Relaxed structures from a DFT study of an ordered monolayer of the carboxylic acid C5H10O2 (R-COOH → RCOO* + ½ H2, R = butyl) on bare Ta(110)

They can include metastable forms, forms that only their symmetry keeps from distorting, and reference structures, such as a clean host or a free molecule. Many lattices were held, and may come from another functional. Learned potentials proposed many of the starting structures, and made any amorphous part.

A slab (10 C, 18 H, 4 O and 20 Ta atoms), relaxed in rev-vdW-DF2 with the first 10 atoms held:
52
Lattice="6.6556 5.3786 0 -3.8032 2.6893 0 0 0 36" pbc="T T F"
Ta -1.902 1.345 1
Ta 0.951 1.345 1
Ta 0 4.034 1
Ta 2.852 4.034 1
Ta 1.902 6.723 1
Ta 0 0 3.329
Ta -0.951 2.689 3.329
Ta 1.902 2.689 3.329
Ta 0.951 5.379 3.329
Ta 3.803 5.379 3.329
Ta 0.008 4.036 5.634
Ta 2.866 4.016 5.599
Ta 1.923 6.736 5.624
Ta 0.93 1.332 5.67
Ta -1.904 1.355 5.672
Ta 1.929 2.709 7.925
Ta 0.965 5.39 7.91
Ta 3.806 5.393 7.909
Ta -0.904 2.78 7.992
Ta 6.588 5.374 8.055
O 0.599 3.756 9.338
O 3.309 3.052 9.497
O -0.55 1.356 9.649
O 3.76 6.698 9.569
C -0.689 4.35 9.736
C 4.958 5.96 9.826
C -1.131 4.057 11.144
H 3.943 4.649 11.146
C 4.899 5.198 11.131
H 1.899 7.128 11.118
H -1.423 3 11.207
H 1.743 1.952 11.283
H 0.789 3.767 12.113
C -0.118 4.388 12.247
H 0.208 5.437 12.16
H -0.646 1.185 12.398
C 5.026 6.056 12.394
H 4.253 6.848 12.388
C -0.72 4.139 13.633
H 1.803 7.07 13.625
H -1.09 3.102 13.68
H 3.874 4.736 13.65
C 4.874 5.211 13.659
H 2.19 2.092 13.753
H 1.161 3.774 14.679
C 0.248 4.383 14.791
H 0.559 5.437 14.844
H -0.593 1.063 15.016
C 5.053 6 14.954
H 4.324 6.825 15.022
H -0.21 4.119 15.757
H 4.914 5.359 15.839

A slab (10 C, 18 H, 4 O and 20 Ta atoms), relaxed in rev-vdW-DF2 with the first 10 atoms held:
52
Lattice="6.6556 5.3786 0 -3.8032 2.6893 0 0 0 36" pbc="T T F"
Ta -1.902 1.345 1
Ta 0.951 1.345 1
Ta 0 4.034 1
Ta 2.852 4.034 1
Ta 1.902 6.723 1
Ta 0 0 3.329
Ta -0.951 2.689 3.329
Ta 1.902 2.689 3.329
Ta 0.951 5.379 3.329
Ta 3.803 5.379 3.329
Ta 0.005 4.039 5.632
Ta 2.864 4.021 5.601
Ta 1.921 6.74 5.623
Ta 0.927 1.335 5.669
Ta -1.909 1.359 5.677
Ta 1.925 2.716 7.921
Ta 0.965 5.398 7.906
Ta 3.804 5.397 7.921
Ta -0.907 2.788 7.99
Ta 6.583 5.379 8.063
O 0.595 3.767 9.339
O 3.313 3.069 9.484
O 3.75 6.703 9.581
O -0.559 1.37 9.653
C -0.693 4.366 9.726
C 4.952 5.972 9.838
C -1.153 4.099 11.132
H 1.913 7.167 11.148
H -1.579 3.088 11.195
H 3.954 4.668 11.188
C 4.904 5.227 11.155
H 1.803 2.105 11.274
H 0.515 5.192 12.014
H 0.589 3.44 12.237
C -0.102 4.302 12.23
H -0.659 1.281 12.363
C 5.037 6.112 12.4
H 4.231 6.871 12.408
H 2.472 2.707 13.617
C -0.759 4.451 13.605
H -1.504 3.644 13.741
H 3.998 4.752 13.72
C 4.966 5.288 13.686
H 1.944 7.193 13.652
H 1.008 5.202 14.646
H 0.736 3.456 14.844
C 0.229 4.432 14.77
H -0.547 1.268 14.953
C 5.136 6.128 14.95
H 4.349 6.898 15.024
H -0.276 4.616 15.731
H 5.082 5.508 15.859

A slab (10 C, 18 H, 4 O and 28 Ta atoms), relaxed in rev-vdW-DF2 with the first 14 atoms held:
60
Lattice="-9.5081 2.6893 0 -0.9508 -5.3786 0 0 0 36" pbc="T T F"
Ta -2.852 -4.034 1
Ta -9.508 -1.345 1
Ta -6.656 -1.345 1
Ta -3.803 -1.345 1
Ta -0.951 -1.345 1
Ta -7.606 1.345 1
Ta -4.754 1.345 1
Ta -7.606 -2.689 3.329
Ta -4.754 -2.689 3.329
Ta -1.902 -2.689 3.329
Ta -8.557 0 3.329
Ta -5.705 0 3.329
Ta -2.852 0 3.329
Ta 0 0 3.329
Ta -2.842 -4.052 5.618
Ta -5.704 -4.014 5.595
Ta -7.617 1.341 5.617
Ta -3.8 -1.358 5.687
Ta -0.953 -1.354 5.675
Ta -9.503 -1.336 5.686
Ta -6.668 -1.337 5.675
Ta -1.975 -2.756 7.949
Ta -7.707 -2.744 7.933
Ta -5.619 0.079 7.92
Ta -2.794 0.059 7.949
Ta -4.9 -2.767 7.958
Ta -0.059 -0.07 7.957
Ta -8.415 0.018 8.042
O -0.468 -1.856 9.325
O -5.613 -1.464 9.422
O -2.667 -1.319 9.539
O -7.945 -1.427 9.615
C -1.381 -0.769 9.721
C -6.755 -0.701 9.799
H -3.236 -3.843 10.624
H -7.549 1.713 10.966
H -1.05 -5.169 11.112
C -1.119 -0.218 11.102
C -6.535 -0.175 11.201
H -5.508 0.233 11.221
C -3.087 -4.521 11.49
H -3.119 0.388 11.677
C -7.504 0.886 11.702
H -1.131 -1.051 11.832
H -8.524 0.467 11.772
H -6.543 -1.054 11.881
H -3.824 -1.932 12.107
H -1.675 -3.234 12.489
C -2.667 -3.68 12.695
H -8.946 -1.978 12.915
H -6.974 -3.558 12.956
C -3.68 -2.574 12.993
C -7.055 1.436 13.059
H -4.662 -3 13.259
H -2.534 -4.326 13.582
C -8.907 -2.837 13.606
H -3.354 -1.937 13.831
H -7 0.605 13.787
H -8.987 2.182 13.751
H -8.543 -2.468 14.578

A slab (10 C, 18 H, 4 O and 28 Ta atoms), relaxed in rev-vdW-DF2 with the first 14 atoms held:
60
Lattice="-9.5081 2.6893 0 -0.9508 -5.3786 0 0 0 36" pbc="T T F"
Ta -2.852 -4.034 1
Ta -9.508 -1.345 1
Ta -6.656 -1.345 1
Ta -3.803 -1.345 1
Ta -0.951 -1.345 1
Ta -7.606 1.345 1
Ta -4.754 1.345 1
Ta -7.606 -2.689 3.329
Ta -4.754 -2.689 3.329
Ta -1.902 -2.689 3.329
Ta -8.557 0 3.329
Ta -5.705 0 3.329
Ta -2.852 0 3.329
Ta 0 0 3.329
Ta -9.524 -1.354 5.604
Ta -3.795 -1.364 5.616
Ta -6.649 -1.318 5.601
Ta -2.86 -4.043 5.679
Ta -0.952 -1.341 5.687
Ta -4.752 1.335 5.692
Ta -7.615 1.355 5.666
Ta -7.524 -2.603 7.917
Ta -8.66 -0.063 7.894
Ta -2.93 -0.08 7.948
Ta -1.974 -2.776 7.987
Ta -10.33 -2.677 8.022
Ta -4.695 -2.62 7.954
Ta -5.855 -0.05 7.983
O -2.37 -4.544 9.348
O -4.593 -4.055 9.487
O -6.569 1.29 9.47
O -8.909 1.226 9.558
C -3.313 -3.49 9.755
C -7.755 2.004 9.778
H -7.229 -1.26 10.699
H -1.862 -1.396 10.914
C -3.213 -3.064 11.198
C -8.685 -2.782 11.171
H -9.578 -2.138 11.262
H -4.116 -2.45 11.372
H -1.063 -2.861 11.495
H -6.554 -2.675 11.513
C -7.425 -1.992 11.508
C -1.983 -2.256 11.603
H -3.319 -3.968 11.833
H -7.868 1.765 11.89
H -6.002 0.223 12.295
C -7.521 -1.246 12.837
H -8.395 -0.57 12.801
H -0.794 -0.025 12.843
C -2.118 -1.745 13.041
H -3.051 -1.157 13.115
C -6.254 -0.443 13.138
H -5.394 -1.114 13.295
C -0.945 -0.888 13.511
H -9.513 1.227 13.524
H -2.246 -2.607 13.723
H -7.721 -1.959 13.659
H -6.364 0.176 14.042
H -1.114 -0.502 14.529
